Computed values

Q: What does HISS give for MgAuZn2Se4 in I-42m (+2.4% biaxial strain in the (001) plane)?
A: The electronic density of states near the Fermi level (within about 0.2 eV) is 0.581 states/eV per atom, the E_strained − E_unstrained is 4.873 meV atom⁻¹ and the mean biaxial stress (tension positive) is 1.230 GPa.

Task: estimate the HSE06 result for MgZnSi2Sb3P in P1, #1 (+1.6% uniaxial deformation along [001], cell otherwise fixed).
Answer: theoretical band gap Eg 1.25 eV

Q: What does PBEsol give for V3Cr2W7 in Immm, #71 (biaxially strained by +2.4% in the (100) plane)?
A: The lowest zone-center optical phonon frequency (negative if imaginary) is 114.1 cm-1.

Task: estimate the WC result for Na2ScCl5 in P4/mmm, #123 (remark: doubtful).
Answer: conduction-band effective mass 2.60 m0

Task: estimate the PET-MAD-S 1.6 (machine-learned potential) result for Cu2InAlSe2S2 in P1.
Answer: bulk modulus B0 67 GPa

Task: estimate the PBEsol+SOC result for HfAgZn2 in Fm-3m, #225.
Answer: theoretical band gap Eg 0.00 eV

Task: estimate the evGW0@r2SCAN result for CdAlSbSe in R3m (-3% biaxial strain in the (0001) plane, other dimensions held).
Answer: theoretical band gap Eg 1.60 eV

Task: estimate the EAM (force field) result for hcp silver (biaxially strained by +2% in the (11-20) plane).
Answer: lowest zone-center optical phonon frequency (negative if imaginary) 67.36 cm-1

Task: estimate the HSE06 result for Zr4AgCu in Cmmm.
Answer: E_form -0.10 eV per atom

Q: What does HSE06 give for Ga2AlBP4 in P3m1, #156 (biaxially strained by +3% in the (10-10) plane, cell otherwise fixed)?
A: The average nearest-neighbor distance is 2.244 angstrom, the shortest B–neighbor distance in the first coordination shell is 2.025 angstrom and the longest B–X distance (X = first-shell neighbor) is 2.284 angstrom.

Task: estimate the PET-OMAD-S (machine-learned potential) result for InGa3PBi3 in P3m1, #156.
Answer: lowest zone-center optical phonon frequency (negative if imaginary) 19.93 cm-1

Q: What does PET-MAD-S 1.6 (machine-learned potential) give for AgZn2InS4 in I-42m, #121?
A: The Hill-averaged shear modulus GH is 21.36 GPa, the Young's modulus E in the Hill approximation is 57.77 GPa, the C11 is 80.17 GPa, the C12 is 55.81 GPa, the C13 is 57.34 GPa and the C33 is 85.79 GPa.